Computed values

Compound & Space group & expt. & Functional & Computed bandgap [eV] \\
\hline
MgScInSe3 & No. 63 & - & r2SCAN+rVV10 & 1.49 \\
tripotassium hexafluorocuprate (K3CuF6) & No. 2 & - & DFT-HSE06 & 4.38 \\
rhodium diarsenide (RhAs2) & No. 14 & optical gap 1.15 eV (powder, 298 K, diffuse reflectance) & DFT-HSE06 & 0.73 \\
Gd4Al4O11 & No. 1 & - & DFT-HSE06 & 2.22 \\
caesium selenite (Cs2SeO3) & No. 164 & - & DFT-HSE06 & 5.52 \\
SnAs2Te4 & No. 63 & - & DFT-HSE06 & 0.13 \\
β-ferrous molybdate & - & - & DFT-HSE06 & 2.28 \\
K4MnMo3O12 & No. 2 & - & DFT-HSE06 & 3.92 \\
CaAgZnIn & No. 216 & - & DFT-r2SCAN & 0.00 \\
MnAs3O9 & No. 20 & - & DFT-HSE06 & 2.10 \\
CsGdCrS3 & No. 63 & - & DFT-HSE06 & 2.19 \\
Na3Np2TcN6 & No. 12 & - & DFT-HSE06 & 0.96 \\
Ca2VWO6 & No. 12 & - & DFT-HSE06 & 1.16 \\
Bi2CoPtO8 & No. 65 & - & r2SCAN+U & 0.00 \\
NpTaO4 & No. 13 & - & DFT-HSE06 & 2.16 \\
Ba3Zn2In4 & No. 12 & - & DFT-r2SCAN & 0.00 \\